Computed values

crystal  case  theory  remark  result
BH(OH$_{2}$) + H⁺ dissociation channel of isolated BH$_{2}$(OH$_{2}$)⁺  -  ωB97M-V//ωB97X-D3(BJ)  not checked against measurements; a structure keeps a stray imaginary mode  D(0 K) 11.62 eV
Ne + Cu system (two neutral atoms in free space)  lowest electronic state found, head-on collision, by centre-of-mass energy  scalar-relativistic MP2  not checked against measurements; less sure, as one determinant describes the pair poorly; far from CCSD(T), as second order isn't enough  r$_{min}$(E = 10 eV) 1.326 Å